Calculated properties

| formula | space group | system | theory | remark | result |
|---|---|---|---|---|---|
| orthorhombic ordered Ba1.5Sr0.5Si3 | Amm2, No. 38 | - | r2SCAN | - | formation energy -0.5 eV atom⁻¹ |
| tetragonal Sr2MgAu | P4/mmm, No. 123 | (110) surface, slab thickness = 13.4 Å | HSE06 | doubtful: it includes the strain energy of another functional's geometry | specific surface energy 0.5 J m-2 |
| tetragonal ordered MgSe0.5Te0.5 | I-42d, No. 122 | (110) surface, slab thickness = 4.4 Å | HSE06 | - | specific surface energy 0.3 J m-2 |
| rhombohedral Hf3ZrCN2 | R3m, No. 160 | P on the N site (next to 6 Hf), substitution level 1/8 | PBEsol | - | substitutional energy 2.5 eV |
| CoPdZn2 | P4/mmm | - | TM | - | calculated band-gap energy 0.0 eV |
| orthorhombic Ag2CuAl4 | Imm2, No. 44 | (010) surface, slab thickness = 5.8 Å | HSE06 | - | calculated band-gap energy 0.0 eV |
| monoclinic Cd3Zn3S4Te2 | Cm, No. 8 | neutral Zn antisite on the Cd site (site 3 of 3), relative to the pure elements, supercell of 36 atoms | SevenNet-l3i5+D3(BJ) (machine-learned potential) | - | formation enthalpy -0.2 eV |
| Cs2NH5 | Cm | (010) surface, 8.8 Å film | HSE06 | - | calculated minimum vertical band gap 3.294 eV |
| Hf2Sn2S3Se5 | P3m1 | neutral Sn-on-Hf antisite (site 1 of 2), 36-atom cell | r2SCAN+D3(BJ) | - | average outward breathing displacement of the defect's nearest neighbours 0.037 Å; largest displacement magnitude among host-lattice atoms 0.089 Å |
| monoclinic ordered Ag2Al0.5Ga0.5BS4 | C2, No. 5 | - | HSE06 | - | average volume per atom 19 A^3/atom |
| tetragonal LaPdGa5 | P4/mmm, No. 123 | neutral vacant Pd site, supercell size: 28 atoms | PBEsol+DMFT | - | largest screened d-shell local moment in the paramagnetic phase 0.014 μ_B; maximum equal-time d-shell moment 0.788 μ_B |
| tetragonal Ti2Ru3Ni2Al3 | P4mm, No. 99 | - | r2SCAN | - | average volume per atom 13 A^3/atom |
| B20 PtAl | P2_13, No. 198 | Mn on the Pt site, x_Mn = 3.12% | AM05 | doubtful | total magnetic moment per cell 3.837 μ_B |
| Ra2LuMoO6 | Fm-3m | (110) surface, 5.9 Å film | HISS | doubtful: it includes the strain energy of another functional's geometry | specific surface energy 1.2 J m-2 |
| trigonal Ca3Au4Zn2In2 | P-3m1, No. 164 | neutral In antisite on the Zn site, relative to the pure elements, supercell of 33 atoms | MACE-MPA-0 (machine-learned potential) | - | formation enthalpy -0.1 eV |
| rhombohedral Sr2CaP2O8 | R-3m, No. 166 | Ge on the P site, substitution level 1/8 | HSE06 | doubtful: it includes the strain energy of another functional's geometry | substitutional energy 6.7 eV |
| Sc3Hf4Zr4 | Immm | (110) surface, 7.7 Å film | r2SCAN+SOC | - | work function φ 4.2 eV |
| HfZrBi | Pnma | Pb substituting for Bi, 1 in 8 | r2SCAN | - | unit-cell parameter a 7.512 Å; lattice constant b 3.963 Å; unit-cell edge length c 9.472 Å; mean dopant-site bond length (CN = 9) 3.041 Å; relative change in volume per atom -0.013 % |
| tetragonal PdNiGe | P4/nmm, No. 129 | Cr on the Ge site, substitution level 1/8 | r2SCAN | - | average DOS within approximately ±0.4 eV of the Fermi level 0.354 states/eV per atom; spin polarisation of the electronic states near the Fermi level 41.81 %; total magnetic moment per cell 3.558 μ_B; highest spin moment of any atom 3.295 μ_B |
| tetragonal YPd2Zn4 | P4_2/mnm, No. 136 | - | PET-OMat-S (machine-learned potential) | - | G_VRH 22.98 GPa; modulus of elasticity (Hill average) 63.74 GPa; C11 111.7 GPa; C12 81.26 GPa; C13 80.20 GPa; C33 147.0 GPa |
| Co4Al3SiGe4 | I-42m | - | LDA | doubtful: it includes the strain energy of another functional's geometry | formation energy referenced to the P4/nmm phases of CoSiGe and CoAlGe -2.582 meV per atom |
| rhombohedral Sc2HfN2 | R-3m, No. 166 | - | r2SCAN | - | average DOS within approximately ±0.4 eV of the Fermi level 0.527 states/eV per atom |
| trigonal ordered Hf0.25Zr0.75P | P3m1, No. 156 | neutral vacant P site (site 4 of 4), supercell size: 32 atoms | PBEsol | - | average DOS within approximately ±0.4 eV of the Fermi level 0.393 states/eV per atom |
| orthorhombic PbClBr | Pnma, No. 62 | - | HSEsol | - | calculated band-gap energy 4.2 eV |
| tetragonal Zr2Pd2AlSb | I-42d, No. 122 | (110) surface, slab thickness = 6.6 Å | HSE06 | - | calculated band-gap energy 0.0 eV |
| BiF3 | P-3c1 | (0001) surface, 3.6 Å film | r2SCAN | - | electron affinity (EA) 4.4 eV |
| MgAg4Al2 | R-3m | (0001) surface, 13.9 Å film | r2SCAN | - | mean nearest-neighbour distance 2.634 Å; extent of the slab's atomic coordinates along the surface normal 12.19 Å; minimum distance between any two atoms 2.624 Å |
| tetragonal ScHfCu | P4/nmm, No. 129 | (100) surface, slab thickness = 6.3 Å | PBEsol | - | specific surface energy 1.9 J m-2 |
| RuBiSb | P21/c | (010) surface, 6.8 Å film | AM05 | doubtful: it includes the strain energy of another functional's geometry | specific surface energy 1.1 J m-2 |
| V2GaC | P63/mmc | Co substituting for Ga, 1 in 8 | PBEsol | - | average DOS within approximately ±0.4 eV of the Fermi level 0.586 states/eV per atom; spin polarisation of the electronic states near the Fermi level -3.00 %; total magnetic moment per cell 1.089 μ_B; highest spin moment of any atom 1.170 μ_B |
| tetragonal MgRuGa | I4mm, No. 107 | (110) surface, slab thickness = 6.7 Å | MS1 | - | calculated band-gap energy 0.0 eV |
| cubic Cu7Ge | Fm-3m, No. 225 | Bi on the Ge site, substitution level 1/4 | r2SCAN+SOC | doubtful | average DOS within approximately ±0.4 eV of the Fermi level 0.305 states/eV per atom |